Computed values

Al4CuIr2 (space group R-3m)
functional: RPA@r2SCAN
formation energy per atom: -0.7 eV per atom

Nb3Co2RuSi3 (space group P3m1)
functional: MS1
remark: doubtful: it includes the strain energy of another functional's geometry
formation energy per atom: -0.2 eV per atom

CdCu2SrSb2 (space group P-3m1)
functional: DFT (r2SCAN)
cell volume per atom: 23 Å^3/atom

Cd4MgSe5 (space group I-4)
functional: mBJ
me*: 0.20 m_0

AlTaSi (space group P3112)
functional: DFT (r2SCAN)
mass density: 8.477 g/cc
mean NN distance: 2.645 Å
cell length a: 4.875 Å
c lattice constant: 6.740 Å
average distance from the Al site to its 10 nearest neighbors: 2.754 Å

MnP-type SnPd
functional: DFT-PBEsol
density of states N(E) averaged over approximately EF ± 0.2 eV: 0.239 states/eV per atom

ordered Mg0.5Cd0.5CoO2 (space group Cmmm)
functional: DFT (r2SCAN)
net magnetization: 0.7 Bohr magnetons per atom

SnCo (space group Pm-3m)
functional: DFT (LDA)
incompressibility: 140 GPa